- Ca2HfZrS6 in R3, neutral Zr interstitial, 30-atom cell, from the pure elements: LDA (remark: doubtful: it includes the strain energy of another functional's geometry) defect formation enthalpy ΔHf -1.80 eV
- InGa2P3 in I-4m2, neutral In vacancy, 30-atom cell, from the pure elements: r2SCAN defect formation enthalpy ΔHf 4.18 eV
- IrCoSi4 in R-3m, neutral native Co interstitial (Co_i), 24-atom simulation cell, with respect to the elemental phases: PBEsol defect formation enthalpy ΔHf -0.26 eV
- Si4Ge3C in P-43m, neutral native C interstitial (C_i), 32-atom simulation cell, with respect to the elemental phases: LDA (remark: doubtful: it includes the strain energy of another functional's geometry) defect formation enthalpy ΔHf 2.08 eV
- rucklidgeite (PbBi2Te4) in R-3m, neutral Pb-on-Te antisite (3-fold site), 28-atom cell, from the pure elements: LDA (remark: doubtful: it includes the strain energy of another functional's geometry) defect formation enthalpy ΔHf 1.21 eV
- AlAs, neutral As monovacancy (VAs), As-rich case, periodic cell with 54 atoms: SevenNet-l3i5 (machine-learned potential) defect formation enthalpy ΔHf 3.55 eV
- Ga2AlNAs2 in Pm, neutral native Al interstitial (Al_i), 24-atom simulation cell, with respect to the elemental phases: r²SCAN+rVV10 (remark: doubtful: it includes the strain energy of another functional's geometry) defect formation enthalpy ΔHf 1.89 eV
- rutile ZnF2 in P42/mnm, neutral Zn monovacancy (VZn), F-rich case, periodic cell with 24 atoms: SevenNet-l3i5 (machine-learned potential) defect formation enthalpy ΔHf 1.04 eV
- Si-XII, neutral C in an interstitial position (C_i), 32-atom simulation cell, with respect to the elemental phases: MS2 (remark: doubtful: it includes the strain energy of another functional's geometry) defect formation enthalpy ΔHf 2.75 eV
- Ca4Hf3ZrS12 in Pm, neutral S monovacancy (VS) (site 7 of 12), 40-atom simulation cell, with respect to the elemental phases: PBE (remark: doubtful: it includes the strain energy of another functional's geometry) defect formation enthalpy ΔHf 3.42 eV
- SnSi3C2Ge2 in R3m, neutral Ge vacancy (3-fold site), 32-atom cell, from the pure elements: MACE-MPA-0 (machine-learned potential) defect formation enthalpy ΔHf 0.75 eV
- SnPb2Si3Ge6 in P31m, neutral Pb monovacancy (VPb), 36-atom simulation cell, with respect to the elemental phases: PET-OMat-S (machine-learned potential) defect formation enthalpy ΔHf 0.93 eV